First-principles data

PBEsol+U+V (U and V by linear response) gives Fe6O8(OH)2·H2O in C2, monoclinic (element: Fe) a PBEsol+U+V band gap of 3.02 eV.